Computed values

- willemite-II silicon nitride (space group I$\bar{4}$3d, no. 220): LDA total energy with respect to the P63/m structure 69.21 meV per atom